Computed values

3C-SiC [F-43m], O on C's site, charge +2, no free-carrier scattering, 1e20 defects/cm³ by PBEsol (partly with r2SCAN force constants) + T-matrix and Boltzmann transport (remark: the same calculation in r2SCAN missed its lab check on dopants that give free carriers; the defect's scattering is probably a little low; may not be converged in the phonon mesh) => lattice thermal conductivity at 300 K (with only the defect's force-constant change) 272 W/(m K)